crystal; system; functional; remark; quadrupole coupling C_Q of ¹⁷O [MHz]
amorphous InGaZnO₄ generated with a cooling rate of 270 K/ps; "O atom (bonded to 2 In and 1 Ga; to 3 In without the defect; 3.06 Å from the defect) at an O vacancy holding one H (charge -1; as H on metal; the missing O was bonded to 2 In, 1 Ga and 1 Zn; nearest metals Ga at 1.8 Å, Zn at 1.9 Å, In at 2.3 Å, In at 3.5 Å and In at 3.6 Å)"; LAK on r2SCAN geometries; "such values missed their lab check; a learned potential made the glass; metals trap two of the electrons, and in HSE06 such forms are almost never as stable as charge +1; includes a lasting rearrangement of the glass"; 3.42